Simulation summary

* low-density non-crystalline InGaZnO4 (mass density 5.53 g/cm³), O atom (bonded to 1 In, 1 Ga and 2 Zn; 2.88 Å from the defect) at interstitial H (charge -1; as a hydroxyl; nearest metals Zn at 2.3 Å, In at 2.6 Å, Zn at 2.9 Å, In at 2.9 Å and Ga at 2.9 Å): LAK on r2SCAN geometries (remark: such values missed their lab check; a learned potential made the glass; metals trap two of the electrons, and in HSE06 such forms are almost never as stable as charge +1; the sign means little, as η is near 1) quadrupole coupling C_Q of ¹⁷O 3.82 MHz
* In-Ga-Zn oxide (amorphous, 2:1:1 metal atomic ratio), O atom (bonded to 3 In and 1 Zn at 1.92 to 2.28 Å), defect-free, melt-quenched sample 1: HSE06 on r2SCAN geometries (remark: such values missed their lab check; a learned potential made the glass) quadrupole coupling C_Q of ¹⁷O 1.83 MHz